First-principles data

crystal, space group, system, theory, remark, result
periodic bulk crystal of MnCl2, R-3m, etch reaction MnCl2(s) + 2 CO(g) → MnCl2(CO)2(g), ωB97M-V//r²SCAN+rVV10, only r2SCAN+rVV10 has a lab check's verdict; another spin state is close in energy, overall reaction energy per atom removed 1.90 eV
activated complex through which NH3 oxidatively adds to RhH(CO)3 in the gas phase to yield RhH2(NH2)(CO)3, -, singlet path, ωB97X-D3(BJ), -, imaginary frequency magnitude 1106 cm^-1; Hirshfeld fragment charge (first reactant) 0.16 e
"WCl5/Si(100) adsorption system, bare p(2×2) substrate with buckled dimers", -, "coverage 0.85 per nm², intact", r²SCAN+rVV10, "at best metastable, as a reacted form is lower in r2SCAN+rVV10", minimum Cl-Si distance between adsorbate Cl and surface Si 2.23 Å; largest W-Cl bond length change upon adsorption 0.244 Å
zinc-blende GeSi, F-43m, "V on Si's site, ordered model, charge -1, 2 unpaired electrons, no free-carrier scattering, 1e20 defects/cm³", HSE06 (partly with r²SCAN force constants) + T-matrix and Boltzmann transport, "the same calculation in r2SCAN missed its lab check on dopants that give free carriers; leaves out scattering by the defect's spin or reorientation; from a small supercell, whose images affect the defect strongly; the real, disordered material conducts heat much less well", lattice thermal conductivity at room temperature with a boundary scattering length of 20 nm 7.62 W/(m·K); lattice thermal conductivity at room temperature with a boundary scattering length of 100 nm 15.3 W/(m·K); lattice thermal conductivity at room temperature with a boundary scattering length of 1000 nm 28.1 W/(m·K)